Computed values

According to r2SCAN+rVV10, monoclinic Zn2Ba3P4 [No. 12] has a bulk over shear modulus of 1.60, a longitudinal sound speed of 4.45 km/s, a transverse sound speed of 2.60 km/s, a mean sound speed of 2.88 km/s, a Debye temperature of 291 K and a minimum lattice thermal conductivity of 0.62 W/(m K).
At the DFT-r2SCAN level, orthorhombic AlLa2Si3 [No. 44] (remark: metallic, and in good metals electrons carry most of the heat) shows a bulk over shear modulus of 1.60, a longitudinal sound speed of 5.53 km/s, a transverse sound speed of 3.23 km/s, a mean sound speed of 3.58 km/s, a Debye temperature of 378 K and a minimum lattice thermal conductivity of 0.84 W/(m K).